First-principles data

Q: What does DFT-HSE06 give for a defect pair of a H interstitial defect and a Mg atom occupying an Al lattice site in corundum (Al<sub>2</sub>O<sub>3</sub>) (charge +2, spin 1, about C1 symmetry, nucleus: Al with 6 O at 1.83 to 2.01 Å, 1.99 Å from the atom with the most spin) (remark: the isotropic part lacks core polarization)?
A: The isotropic ²⁷Al hyperfine coupling a is -12.7 MHz and the axial ²⁷Al hyperfine coupling b (A∥ = a + 2b) is -0.49 MHz.